DFT results

Crystal; Symmetry; Theory; Mean atomic volume [A^3/atom]
WAl; P4/nmm; PET-OMAD-S (machine-learned potential); 15.2
FePtNi; C2; EAM (force field); 11.9
Ag2Ga; P2/m; DFT (PBEsol); 16.4
Cd2Zn3S5; C2; hybrid DFT (HSE06); 22.0
CsHfTe2; R3m; PET-OMat-S (machine-learned potential); 34.9
CaAsP; Pm; DFT (r2SCAN); 21.8
Cs2GeI4; I4/mmm; hybrid DFT (HSE06); 48.2
Cr4Fe5; I4/mmm; DFT (r2SCAN); 11.5
WSSe; Pmma; rVV10; 20.0
Li3ClI2; Imm2; DFT (PBEsol); 27.4
Cu4Si2Te5Se; P1; DFT (PBEsol); 24.6
Zn3S2Se; Cmc21; hybrid DFT (HSE06); 21.0
Rb2LiRhBr6; P-3m1; DFT (PBEsol); 29.3
TaW3B4; Cm; DFT (r2SCAN); 10.6
LaUAs2; P4/mmm; DFT (r2SCAN); 27.6
CaMg2AsP; Cmmm; hybrid DFT (HSE06); 22.3